## amorphous SiO2 with 4.1 OH/nm², butyl(dimethylamino)dimethylsilane adsorbed, 10 Pa gas pressure, 1.45 nm² cell
transition-state theory on rev-vdW-DF2//r2SCAN+rVV10 results
remark: not checked against measurements; one patch of a glass that a learned potential made; the slab has a lower form
log10 of the equilibrium fractional coverage of the molecular (non-dissociated) precursor state at 250 °C, ignoring its reactions: -4.8

## pristine (100) surface of TiN, MoF6 adsorbed on a full inhibitor layer of 3-hexyne (bound by hexyne → C6H9* + ½ H2; 2.8 per nm²), 10 Pa gas pressure, 1.78 nm² cell
transition-state theory on rev-vdW-DF2//r2SCAN+rVV10 results
remark: not checked against measurements; its electronic state is in doubt; with estimated vibrations
log10 of the equilibrium fractional coverage of the molecular (non-dissociated) precursor state at 400 °C, ignoring its reactions: 0.0

## bare W(110), MoCl5 adsorbed on a full inhibitor layer of N,N-dimethylaniline (bound by PhNMe2 → C8H10N* + ½ H2; 2.0 per nm²), 1.48 nm² cell, gas at 10 Pa
transition-state theory on rev-vdW-DF2//r2SCAN+rVV10 results
remark: not checked against measurements; the adsorbed precursor is ionized, so this holds only at about one per cell; with estimated vibrations
log10 of the equilibrium fractional coverage of the molecular (non-dissociated) precursor state at 400 °C, ignoring its reactions: 0.0

## amorphous Si3N4 with 4.3 NH2 and 4.3 NH per nm², trihydrido(trimethylamine)aluminium adsorbed, 1.16 nm² cell, gas at 10 Pa
transition-state theory on HSE06-D3(BJ)//r2SCAN+rVV10 results
remark: not checked against measurements; one patch of a glass that a learned potential made; the slab has a lower form
log10 of the equilibrium fractional coverage of the molecular (non-dissociated) precursor state at 250 °C, ignoring its reactions: -2.6

## amorphous HfO2 with 6.7 OH/nm², imidazole adsorbed, 10 Pa gas pressure, 1.19 nm² cell
transition-state theory on HSE06-D3(BJ)//r2SCAN+rVV10 results
remark: not checked against measurements; one patch of a glass that a learned potential made
log10 of the equilibrium fractional coverage of the molecular (non-dissociated) precursor state at 250 °C, ignoring its reactions: -0.1

## bare (111) face of copper, MoCl5 adsorbed on a full inhibitor layer of pyridine (bound by pyridine → C5H4N* + ½ H2; 4.7 per nm²), 10 Pa gas pressure, 1.48 nm² cell
transition-state theory on optB88-vdW//r2SCAN+rVV10 results
remark: not checked against measurements; each molecule is taken to wait as the bound ion; the adsorbed precursor is ionized, so this holds only at about one per cell; with estimated vibrations
log10 of the equilibrium fractional coverage of the molecular (non-dissociated) precursor state at 400 °C, ignoring its reactions: 0.0